Computed values

With r2SCAN+rVV10, we obtain for diethylzinc adsorbed on a full inhibitor layer of aniline (bound by aniline + OH* → C6H6N* + H2O; 4.2 per nm²), less one molecule per cell, on amorphous HfO2 with 6.7 OH per 100 Å² of surface (1.19 nm² cell) (remark: not checked against measurements; one patch of a glass that a learned potential made) an adsorption energy for molecular (undissociated) adsorption, negative if favorable of -0.80 eV. Calculations on MoCl5 adsorbed on a full inhibitor layer of pentanenitrile (bound by BuCN → C5H8N* + ½ H2; 2.8 per nm²), less one molecule per cell, on bare TiN(100) surface (1.78 nm² cell) with optB88-vdW//r2SCAN+rVV10 (remark: not checked against measurements; its electronic state is in doubt) yield an adsorption energy for molecular (undissociated) adsorption, negative if favorable of -5.03 eV. With optB88-vdW//r2SCAN+rVV10, we obtain for HfCl4 adsorbed on a full inhibitor layer of (dimethylamino)dimethyl(3,3,3-trifluoropropyl)silane (bound by SiMe2(C2H4CF3)(NMe2) → SiC6H13NF3* + CH3*; 1.3 per nm²), less one molecule per cell, on clean W(110) (1.48 nm² cell) (remark: not checked against measurements) an adsorption energy for molecular (undissociated) adsorption, negative if favorable of -2.63 eV.